Ru₂MgO₈ in No. 1
functional: r2SCAN+rVV10
density: 3.30 g/cm³
energy above competing phases: 246 meV/atom
cohesive energy: 4.49 eV/atom

HfIn₂CdN₄ in No. 121
functional: r2SCAN
density: 7.70 g/cm³
energy above competing phases: 113 meV/atom
cohesive energy: 4.41 eV/atom

SnCa₂GeTe₄ in No. 65
functional: r2SCAN+rVV10
density: 5.31 g/cm³
energy above competing phases: 39 meV/atom
cohesive energy: 3.76 eV/atom

Sn₃Ba in No. 194
functional: r2SCAN
density: 6.34 g/cm³
energy above competing phases: 28 meV/atom
cohesive energy: 3.45 eV/atom
states at Fermi level: 0.40 per eV per atom

La₂BaO₂ in No. 139
functional: r2SCAN
density: 4.37 g/cm³
energy above competing phases: 28 meV/atom
cohesive energy: 5.54 eV/atom
states at Fermi level: 0.49 per eV per atom

Ge2S3 in P63/mmc
functional: vdW-DF-cx
density: 4.16 g/cm³
energy above competing phases: 40 meV/atom
states at Fermi level: 0.27 per eV per atom

CoGdO₃ in No. 167
functional: r2SCAN
density: 8.43 g/cm³
energy above competing phases: 26 meV/atom
cohesive energy: 5.97 eV/atom
lab value: CoGdO3 (perovskite, Pnma): density = 8.397 g/cm³ (from unit-cell volume)

Al₂NiSr in No. 63
functional: r2SCAN
density: 3.99 g/cm³
energy above competing phases: 22 meV/atom
cohesive energy: 3.85 eV/atom
states at Fermi level: 0.49 per eV per atom

V2BrClF4 in P2/m
functional: r2SCAN+U+rVV10
density: 3.12 g/cm³
energy above competing phases: 33 meV/atom

In₁₀Tl₂Ge₃Te₁₉ in No. 5
functional: r2SCAN+rVV10
density: 5.85 g/cm³
energy above competing phases: 44 meV/atom
cohesive energy: 3.01 eV/atom

CuThSiTe in No. 129
functional: r2SCAN
density: 8.27 g/cm³
cohesive energy: 4.64 eV/atom
states at Fermi level: 0.405 per eV per atom

Bi₄La₂O₉ in No. 5
functional: r2SCAN
density: 8.25 g/cm³
energy above competing phases: 58 meV/atom
cohesive energy: 4.92 eV/atom

GaBe₂CuSe₄ in No. 82
functional: r2SCAN+rVV10
density: 5.07 g/cm³
energy above competing phases: 17 meV/atom
cohesive energy: 3.95 eV/atom

TiHf₃O₈ in No. 215
functional: PBEsol
density: 9.27 g/cm³
energy above competing phases: 33 meV/atom

GaCo₄LiO₈ in No. 186
functional: r2SCAN+U
density: 5.91 g/cm³
energy above competing phases: 75 meV/atom

Rb3Au3Zn4 in P-3m1
functional: r2SCAN
density: 6.21 g/cm³
energy above competing phases: 17 meV/atom
states at Fermi level: 0.27 per eV per atom